Calculated properties

the aqueous conversion of [Sn(CH2N5)(CH3N5)(OH)] (trigonal pyramidal, singlet, ligand bound by 2 ring N, protonated at ring N) to [Sn(CH2N5)2(H2O)3] (square pyramidal, singlet, ligand bound by 2 ring N), balanced by liquid water; ligand, in any protonation state: 5-aminotetrazolate by ωB97M-V/SMD//B3LYP-D4 with 12 explicit outer waters and a learned potential's vibrations (remark: not checked against measurements; unsure by about 10 kJ/mol) => standard Gibbs energy difference (products − reactants) at 25 °C 28.0 kJ mol⁻¹
the reaction AlH(CH3)2* → Al(CH3)2* + H* on Al/Ni-terminated NiAl(110) precovered with 7.5 CH3 per nm², 0.94 nm² cell by rev-vdW-DF2 (remark: the layer has a lower arrangement that the search missed; counts from the reactant's rearranged layer; the top may be too high, as its layer is in a higher form than the reactant's) => r(Al···H) of the scissile bond in the transition structure 2.49 Å, imaginary frequency of the transition state (magnitude, rigid slab) 465 cm-1, net Bader charge of the adsorbate at the transition state 0.18 e, ZPE correction to the forward barrier -0.05 eV
W on Ga's site with added H near the interface of amorphous Al2O3 on β-Ga2O3(-201), 2.3 Å into β-Ga2O3 from interface 1 by r2SCAN (remark: one site in one model; the passivant doesn't stay bonded at the defect; its depth differs with its charge; not checked against measurements) => binding energy (positive if bound) relative to interstitial H 4.3 Å into the β-Ga2O3 (Fermi level at the VBM of β-Ga2O3) -0.01 eV, binding energy (positive if bound) relative to interstitial H 4.3 Å into the β-Ga2O3 (Fermi level at mid-gap of β-Ga2O3) -0.01 eV, binding energy (positive if bound) relative to interstitial H 4.3 Å into the β-Ga2O3 (Fermi level at the CBM of β-Ga2O3) 0.17 eV
zinc-blende GaAs in F-43m, As on Ga's site next to interstitial H, charge -1, C3v symmetry by PBEsol at r2SCAN's lattice => H-As bond distance at the defect in the 64-site cell with one k-point 1.612 Å
the aqueous conversion of [Y(C2H3O2)2(H2O)5]⁺ (tricapped trigonal prismatic, singlet, ligand bound by 4 carboxyl O) to [Y(C2H3O2)2(H2O)7]⁺ (tricapped trigonal prismatic, singlet, ligand bound by 2 carboxyl O), balanced by liquid water; ligand, in any protonation state: acetate by r2SCAN-D4/SMD//B3LYP-D4 with no outer waters (remark: not checked against measurements) => standard Gibbs energy difference (products − reactants) at 25 °C 21.9 kJ mol⁻¹
CH3CH(CH3)OH(ad) → CH3C(CH3)OH(ad) + H(ad) on Mo(110) with toluene precoverage 1.1 nm⁻², 1.75 nm² of surface per periodic cell by harmonic transition-state theory on r2SCAN+rVV10//rev-vdW-DF2 (remark: the same calculation in rev-vdW-DF2 missed its lab check on clean surfaces' barriers; may be too fast, as any rise to the separated fragments isn't counted) => decadic logarithm of the forward rate coefficient in s⁻¹ at 200 °C 4.6, decadic logarithm of the forward rate coefficient in s⁻¹ at 300 °C 6.0, decadic logarithm of the forward rate coefficient in s⁻¹ at 400 °C 6.9
t-Hf0.5Zr0.5O2:Ho (P42/nmc) with 18.8% Ho on the cation sublattice and 4.69% charge-compensating V_O on the O sublattice, σ = 0, single SQS configuration, Hf13Zr13Ho6O61 by r2SCAN+rVV10 (remark: the tetragonal cell is distorted, and is tetragonal only on average; nearer to cubic than to tetragonal) => cell volume normalised by the number of cation sites 33.79 Å^3
pentatitanium trisilicide in P63/mcm, Rh dopant on a Si site by RPBE on r2SCAN geometries (remark: not checked against measurements) => Rh impurity formation energy, referenced to bulk Rh and bulk Si 1.11 eV